compound  symmetry  case  theory  longest distance from Zr to its first shell of neighbours [Å]  mean transverse strain [%]
ordered Hf1.5Zr0.5C  Pm, No. 6  uniaxial strain ε = +2% along [010]  r2SCAN meta-GGA  2.321  -0.492